## subsurface nitrogen occupying an interstitial position in Al-terminated theta-CuAl2(001), adsorbate density 5.5 N nm⁻² (4/cell), lowest-energy position of the weakest-bound atom for depths from 2.15 to 5 Å, remaining adsorbates on the surface
rev-vdW-DF2 results
Δr_max of the host atoms (due to all N in the cell): 0.86 Å
host-lattice strain energy per cell due to all N atoms: 1.25 eV

## atomic Cl adsorbate on the Si-terminated PtSi (011) facet, cell convention b < a < c, Cl, 1.3 nm⁻², minimum-energy site
rev-vdW-DF2 results
Δr_max (host atoms): 0.10 Å
lattice distortion energy of the host: 0.05 eV